DFT results

Formula; Space group; Case; Method; Remark; ΔHf [eV/atom]; experiment
Y5Cu4Ga; P4/mmm; -; r²SCAN+D3(BJ); doubtful: it includes the strain energy of another functional's geometry; -0.32; -
C40 chromium disilicide; P6222; -; r2SCAN meta-GGA; -; -0.24; formation enthalpy -80 kJ/mol, or -0.276 eV/atom (298 K)
Pt3S3TeSe2; Cm; -; DFT-LDA; doubtful: it includes the strain energy of another functional's geometry; -0.44; -
Sc4AsP2Se; P4/mmm; -; HSE06 hybrid DFT; -; -1.74; -
Co3Pt5; P4/mmm; -; MACE-MPA-0 (machine-learned potential); -; -0.10; -
Mg2Pd5Ag4Au; Cm; -; MS-PBEl; doubtful: it includes the strain energy of another functional's geometry; -0.30; -
MgAuZn2; I4/mmm; -; vdW-DF2; doubtful: it includes the strain energy of another functional's geometry; -0.18; -
MoCo3Si5; P3m1; -; HSE06 hybrid DFT; doubtful: it includes the strain energy of another functional's geometry; -0.25; -
Nb8Ir; I4/mmm; -; r²SCAN+SOC; -; -0.21; -
U2Co3Ge; P63/mmc; -; GGA-PBEsol; -; -0.38; -
CoPt3Al4; R3; -; DFT-LDA; doubtful: it includes the strain energy of another functional's geometry; -0.90; -
Mg5SSe4; Imm2; -; r2SCAN meta-GGA; -; -1.50; -
Hf3Ti3Mo2N8; P2/m; -; GGA-PBEsol; -; -1.54; -
Te2As2S; R-3m; nanosheet, 1 layer; r²SCAN+rVV10; doubtful: it includes the strain energy of another functional's geometry; 0.00; -
CsPdBr3; C2/m; -; r²SCAN+SOC; doubtful: it includes the strain energy of another functional's geometry; -1.19; -
LaNiRuGe2; I-4m2; -; SevenNet-l3i5 (machine-learned potential); -; -0.70; -
NbFeSe2; P21/c; nanosheet, 1 layer; r²SCAN+D3(BJ); -; -0.55; -
K2HgSeTe; P21/m; -; r²SCAN+D3(BJ)-ATM; -; -0.94; -
Al6P5Sb; C2; -; BEEF-vdW; doubtful: it includes the strain energy of another functional's geometry; -0.53; -
Li12Bi3Sb; Imm2; -; HSE06 hybrid DFT; doubtful: it includes the strain energy of another functional's geometry; -0.65; -
ScInAl6N8; C2/m; -; PET-MAD-S 1.6+D3(BJ) (machine-learned potential); -; -1.38; -
CaGa2SnO6; R-3; -; HSE06 hybrid DFT; -; -2.14; -
CeHg3; P63/mmc; -; DFT-LDA; doubtful: it includes the strain energy of another functional's geometry; -0.38; -
Ba2AuP; Fm-3m; -; MS1; doubtful: it includes the strain energy of another functional's geometry; -0.95; -
BaSrTlInI6; R3; -; MS2; doubtful: it includes the strain energy of another functional's geometry; -1.39; -
NiPt5Al2; I4/mmm; -; HSE06 hybrid DFT; -; -0.86; -
Sc2CuAl; P4/mmm; -; HSE06 hybrid DFT; -; -0.41; -
MgCu9Sn2; R-3m; -; vdW-DF-cx; doubtful: it includes the strain energy of another functional's geometry; -0.01; -
barium platinate (BaPtO3); C2/m; -; DFT-LDA; doubtful: it includes the strain energy of another functional's geometry; -1.84; -
ScZr5N6; C2/m; -; SevenNet-l3i5 (machine-learned potential); -; -1.77; -
Cu2Pd4AuSn; Amm2; -; r2SCAN meta-GGA; -; -0.28; -
TaNi2Te3; P21/m; -; r²SCAN+rVV10; -; -0.38; -